Computed values

| formula | space group | case | theory | ⟨ε_⊥⟩ [%] |
|---|---|---|---|---|
| tetragonal SrCa3S4 | P4/mmm | +1.5% uniaxial strain along [110] | r2SCAN meta-GGA | -0.216 |
| Ga3AlP4 | R3m | -0.8% uniaxial strain along [0001] | DFT (PBEsol) | 0.160 |